Task: estimate the r2SCAN+rVV10 result for the band of the bend of OH bonded to Si and Zn (one mode per cell) at the reacting site before the step Zn-O-H* + Hf(NMe2)4 → Zn-O-Hf(NMe2)3* + HNMe2 (earlier: ZnMe2 binds at O-H and loses Me as CH4, then H2O replaces the grafted group's Me with OH, releasing CH4) on (101) surface of α-cristobalite SiO2 with 4.9 Q³ silanols/nm² (slab model with a cell area of 1.6 nm²) (remark: such values missed their lab check in r2SCAN+rVV10).
Answer: harmonic normal-mode frequency 1010 1/cm and harmonic wavenumber after deuteration (H → D) 783 1/cm